DFT results

Compound & Symmetry & Method & Remark & Energy of mixing from Cr3Ru and Cr3Co in the Pm-3n structure [meV/atom] \\
\hline
RuCoCr$_{6}$ & #200 & optB88-vdW & doubtful: it includes the strain energy of another functional's geometry & 8.306 \\